First-principles data

formula; space group; case; functional; remark; result
ScRuGa3; Pm-3m; Sn substituting for Ga (14-fold site), 1 in 18; hybrid DFT (HSE06); -; density of states within about 0.4 eV of the Fermi level 0.263 states/eV per atom
wurtzite-derived Zn2PN3; -; Ni dopant on a P site, 25% Ni; r2SCAN-L; -; "net spin moment of the cell 1 μB; largest spin moment on one atom 0.538 μB"
YScN2; R3m; As dopant on a N site (site 8 of 8), 1 in 24; DFT (r2SCAN); -; substitution energy 3.37 eV
CoGaGe; P4/nmm; (0 0 1) surface plane, 10.9 Å film; hybrid DFT (HSE06); -; "density of states within about 0.2 eV of the Fermi level 0.171 states/eV per atom; largest spin moment on one atom 1.331 μB"
TiAgIn; C2/m; (1 0 0) surface plane, 14.3 Å film; WC; doubtful: it includes the strain energy of another functional's geometry; surface energy 1.34 J/m²
PbTe2; Pnnm; (0 0 1) surface plane, 11.8 Å film; DFT (r2SCAN); -; electron affinity 4.19 eV
CsLaSTe; R3m; (11-20) surface, 11.2 Å film; r2SCAN+SOC; doubtful: it includes the strain energy of another functional's geometry; surface energy 0.46 J/m²
Hf2AsP; R-3m; Ta dopant on a Hf site, 1 in 32; MACE-MPA-0 (machine-learned potential); -; substitution energy 1.45 eV
SnSi3S4Te4; P1; -; LAK; doubtful: it includes the strain energy of another functional's geometry; energy of formation -0.36 eV per atom
Rh3Cu; I4/mmm; (1 0 0) surface plane, 7.5 Å film; hybrid DFT (HSE06); -; density of states within about 0.2 eV of the Fermi level 0.817 states/eV per atom
FeSi2; -; (110) film, about 8 Å thick; DFT (r2SCAN); -; density of states within about 0.2 eV of the Fermi level 0.669 states/eV per atom
La2SbSe; P4/mmm; neutral La vacancy (next to 2 Sb and 4 Se), 32-atom cell, from the pure elements; r2SCAN-L; doubtful: it includes the strain energy of another functional's geometry; defect formation energy 2.56 eV